the CdMgTe₃Zn(010) surface (Cm, no. 8) (8.9-Å-thick slab) was studied in PET-OMat-S (machine-learned potential), where its surface formation energy equals 0.23 J m-2.
Hg substituting for Ga (site 3 of 4) in Ga2PAs (R3) (12.5% Hg) was studied in HSE06, where its calculated ε(lowest unoccupied) − ε(highest occupied) equals 0.000 eV.
Within r²SCAN, a substitutional Pt impurity at the Pb site (Pt(Pb)) in pyrite-type lead dioxide (1 of 8 replaced) is found to have a lattice parameter a of 5.315 Å, a mean distance between the dopant and its 6 nearest neighbours of 2.029 Å and a relative change in mean atomic volume of -2.870 %.
Within HSE06+D3, a free-standing 2D crystal of MoS₃SeW (P2/m, no. 10) (N = 2 layers) is found to have a mean nearest-neighbour distance of 2.406 Å, a vertical distance between the top and bottom atoms of 9.624 Å and a mean interlayer spacing ⟨d⟩ of 6.462 Å.
Within r²SCAN, Ga substituting for Li in Li3BaNb4O12 (Im-3) (1 in 6) is found to have a density of states within about 0.4 eV of the Fermi energy of 0.143 states/eV per atom.
A neutral Li interstitial in Na2CaZn2O4 (C2/m) (27-atom cell) was studied in HSE06, where its calculated largest E_g near the Fermi energy equals 2.973 eV and its calculated ε(lowest unoccupied) − ε(highest occupied) equals 0.000 eV.
Within HSE06, Cd₆Mg₂SSe₆Te (P1, no. 1) is found to have a mass density of 4.920 g cm⁻³, a mean nearest-neighbour distance of 2.601 Å, a lattice parameter a of 8.273 Å, a b-axis lattice constant of 8.273 Å, a cell length c of 8.660 Å and an average distance from S to its 4 nearest neighbors of 2.556 Å.
The (010) surface of Al3B2P4As (Cm) (3.6 Å film) was studied in HSE06, where its VBM depth below vacuum equals 6.05 eV.
Au₂NiSc₃ (P4/mmm, no. 123) was studied in LDA, where its density of states within about 0.4 eV of the Fermi energy equals 0.847 states/eV per atom.
Within HSE06+D3(BJ), a substitutional Ta impurity at the Ti site (Ta(Ti)) in titanium diselenide (C2/m, no. 12) (1 of 12 replaced) is found to have a density of states within about 0.4 eV of the Fermi energy of 0.235 states/eV per atom.
the Pd₃Se₄(110) surface (C2/m, no. 12) (10.9-Å-thick slab) was studied in HSE12s, where its calculated band gap E_g equals 0.00 eV.
The (001) surface of LaIrO4 (P21/c) (3.7 Å film) was studied in BLYP, where its VBM depth below vacuum equals 4.17 eV.